crystal & space group & system & measured & functional & result \\
\hline
TiGe & R-3m & - & TiGe (orthorhombic, Pmm2): density 5.86 g/cm³ & rev-vdW-DF2 & mass density 5.367 g/cm^3; ⟨d$_{NN}$⟩ 2.596 angstrom; lattice constant a 3.003 angstrom; unit-cell edge length c 28.64 angstrom; Ti-site bond distance averaged over the first neighbor shell 2.596 angstrom \\
CuZn$_2$O$_3$ & Imm2, no. 44 & - & - & DFT-PBE & mass density 5.480 g/cm^3; ⟨d$_{NN}$⟩ 1.980 angstrom; lattice constant a 3.261 angstrom; lattice parameter b 9.840 angstrom; unit-cell edge length c 4.576 angstrom; ⟨d$_{NN}$⟩ (Cu site, 4-fold coordination) 1.995 angstrom \\
Lu$_3$NbO$_7$ & Cmcm, no. 63 & - & - & DFT-PBE & mass density 8.783 g/cm^3; ⟨d$_{NN}$⟩ 2.067 angstrom; lattice constant a 10.37 angstrom; lattice parameter b 7.230 angstrom; unit-cell edge length c 7.363 angstrom; Lu-site bond distance averaged over the first neighbor shell 2.301 angstrom \\
InGa$_2$Al$_3$As$_6$ & Pm, no. 6 & - & - & DFT-PBEsol & mass density 4.594 g/cm^3; ⟨d$_{NN}$⟩ 2.467 angstrom; lattice constant a 5.715 angstrom; lattice parameter b 4.067 angstrom; unit-cell edge length c 12.21 angstrom; β (conventional cell) 90.01 ° \\
GeS & F$\bar{4}$3m, no. 216 & 2 GPa & GeS (amorphous) at ambient pressure: density 3.31 g/cm³ & DFT-PBEsol & mass density 3.400 g/cm^3; ⟨d$_{NN}$⟩ 2.551 angstrom; shortest Ge nearest-neighbor distance 2.551 angstrom \\
SnCd$_4$S$_4$Se & I$\bar{4}$m2, no. 119 & - & - & DFT (LDA) & mass density 4.975 g/cm^3; ⟨d$_{NN}$⟩ 2.533 angstrom; lattice constant a 4.147 angstrom; unit-cell edge length c 30.11 angstrom; ⟨d$_{NN}$⟩ (Sn site, 4-fold coordination) 2.738 angstrom \\
PtCoNi6 & P4/mmm & - & - & DFT-PBE & mass density 10.87 g/cm^3; ⟨d$_{NN}$⟩ 2.493 angstrom; lattice constant a 3.600 angstrom; unit-cell edge length c 7.145 angstrom; ⟨d$_{NN}$⟩ (Pt site, 12-fold coordination) 2.580 angstrom \\
InP & P6$_3$/mmc, no. 194 & - & InP (cubic, F-43m): density 4.79 g/cm³ & DFT-PBE & mass density 5.601 g/cm^3; ⟨d$_{NN}$⟩ 2.787 angstrom; lattice constant a 3.886 angstrom; unit-cell edge length c 6.610 angstrom; shortest In nearest-neighbor distance 2.787 angstrom \\
GeSb2O6 & P-31m & - & - & DFT-PBEsol & mass density 5.805 g/cm^3; ⟨d$_{NN}$⟩ 2.048 angstrom; lattice constant a 5.290 angstrom; unit-cell edge length c 4.864 angstrom; ⟨d$_{NN}$⟩ (Ge site, 6-fold coordination) 2.348 angstrom \\
ordered ZnSe$_{0.5}$Te$_{0.5}$ & P$\bar{4}$m2, no. 115 & - & - & DFT-PBEsol & mass density 5.599 g/cm^3; ⟨d$_{NN}$⟩ 2.504 angstrom; lattice constant a 4.142 angstrom; unit-cell edge length c 5.830 angstrom; ⟨d$_{NN}$⟩ (Zn site, 4-fold coordination) 2.534 angstrom \\
HfCoSi & F$\bar{4}$3m, no. 216 & -1.5% isotropic strain within the (110) plane & - & DFT-PBEsol & mass density 9.560 g/cm^3; ⟨d$_{NN}$⟩ 2.439 angstrom; shortest bond length from Co to its first coordination sphere 2.430 angstrom; longest Co bond length in the first coordination shell 2.501 angstrom; strain perpendicular to the (110) plane 1.682 % \\
Cd$_2$ZnSe$_3$ & Imm2, no. 44 & - & - & DFT-r2SCAN & mass density 5.475 g/cm^3; ⟨d$_{NN}$⟩ 2.522 angstrom; lattice constant a 4.203 angstrom; lattice parameter b 12.67 angstrom; unit-cell edge length c 6.003 angstrom; ⟨d$_{NN}$⟩ (Se site, 4-fold coordination) 2.590 angstrom \\
TiW$_5$N$_6$ & C2/m, no. 12 & - & - & DFT-PBEsol & mass density 14.04 g/cm^3; ⟨d$_{NN}$⟩ 2.046 angstrom; lattice constant a 9.739 angstrom; lattice parameter b 4.035 angstrom; unit-cell edge length c 6.373 angstrom; β (conventional cell) 96.88 ° \\
ordered Sc$_{0.25}$Ga$_{0.5}$Al$_{0.25}$N & Pm, no. 6 & - & - & DFT-PBEsol & mass density 4.696 g/cm^3; ⟨d$_{NN}$⟩ 1.929 angstrom; lattice constant a 5.173 angstrom; lattice parameter b 3.240 angstrom; unit-cell edge length c 5.642 angstrom; β (conventional cell) 90.11 ° \\
GeSc2Se2Te2 & R3m & - & - & rev-vdW-DF2 & mass density 5.036 g/cm^3; ⟨d$_{NN}$⟩ 2.723 angstrom; lattice constant a 3.966 angstrom; unit-cell edge length c 41.81 angstrom; ⟨d$_{NN}$⟩ (Sc site, 6-fold coordination) 2.824 angstrom \\
ordered Hf$_{0.5}$Zr$_{0.5}$GeS$_4$ & P422, no. 89 & - & - & DFT-PBEsol & mass density 4.982 g/cm^3; ⟨d$_{NN}$⟩ 2.339 angstrom; lattice constant a 6.326 angstrom; unit-cell edge length c 5.593 angstrom; ⟨d$_{NN}$⟩ (Ge site, 4-fold coordination) 2.278 angstrom \\